ordered YMg1.5Zn1.5 (R3m, rhombohedral) / r2SCAN meta-GGA / formation enthalpy: -0.29 eV/atom
F2KNO (Pnma, orthorhombic) / r2SCAN+rVV10 / formation enthalpy: -1.51 eV/atom
AlCa2O6Ta (P21/c, monoclinic) / r2SCAN meta-GGA / formation enthalpy: -3.38 eV/atom
Dy4Ga12Pd (Im-3m, cubic) / r2SCAN meta-GGA / formation enthalpy: -0.65 eV/atom
AuRu2Sc3 (P4/mmm, tetragonal) / r2SCAN meta-GGA / formation enthalpy: -0.75 eV/atom
ordered CuGa0.5Al0.5TeS (C2, monoclinic) / r2SCAN meta-GGA / formation enthalpy: -0.54 eV/atom
CuMg2Sc (I4/mmm, tetragonal) / r2SCAN meta-GGA / formation enthalpy: -0.13 eV/atom
Heusler AlPd2Zr / r2SCAN meta-GGA / formation enthalpy: -0.83 eV/atom
AlGa2Te3 (C2/m, monoclinic) / r2SCAN+rVV10 / formation enthalpy: -0.42 eV/atom
Pd5Se (C2/m, monoclinic) / r2SCAN meta-GGA / formation enthalpy: -0.10 eV/atom
Gd4Mo4O11 (Pbam) / r2SCAN+U / formation enthalpy: -2.78 eV/atom
NiP2Y2 (P63/mmc, hexagonal) / r2SCAN meta-GGA / formation enthalpy: -1.53 eV/atom
Gd3InN (Pm-3m, cubic) / r2SCAN meta-GGA / formation enthalpy: -1.08 eV/atom
perovskite AlCTi3, non-spin-polarized / r2SCAN meta-GGA / formation enthalpy: -0.67 eV/atom
ordered RhIn0.2Al0.8 (P4/mmm, tetragonal) / r2SCAN meta-GGA / formation enthalpy: -1.03 eV/atom
6H-Ba3Fe2O9W / r2SCAN+U / formation enthalpy: -2.56 eV/atom